Calculations on LiBi2O5 in C2/c with r2SCAN yield a ratio of the second-greatest to the greatest of the three principal plasma energies of 0.78, a mean ε2 of the transitions between bands from 800 to 2500 nm of 4.7, a mean absorption of a small sphere in water from 700 to 1350 nm of 16.9 μm² per μm³ and a mean absorption of a small sphere in water from 400 to 700 nm of 5.5 μm² per μm³.

Calculations on NaCuSb2S4 in Pmn21 with r2SCAN+rVV10 yield a density of 4.10 g/cm³ and a cohesive energy of 3.41 eV/atom.

Calculations on Na3AuN4 in P4/mmm with r2SCAN yield an energy of formation of -0.15 eV per atom.

With a calculation of effective masses (r2SCAN on HSE06+D3's structure, without spin-orbit coupling), we obtain for SrCaSe2S2 in F222 a hole mass in the lightest direction of 0.33 mₑ, a hole mass in the heaviest direction of 1.95 mₑ, a holes' distance to the next band at their edge of 1.35 eV, an electrons' least distance to the next band, among the states near their edge of 0.83 eV and a holes' least distance to the next band, among the states near their edge of 1.24 eV.

With r2SCAN, we obtain for LiBaPb3 in I4mm a calculated band gap of 0.00 eV.

Calculations on In2TaBrF6 in P-3 with r2SCAN+rVV10 yield a net moment of 0.00 μB per atom.

Calculations on CaZrN2 in R-3m with r2SCAN, of the electrons alone yield a refractive index of 2.930 and a birefringence of 0.309.

With time-dependent LDA, we obtain for OsIrB2 in P-6m2 a main peak of electron energy loss by TDDFT of 29.4 eV.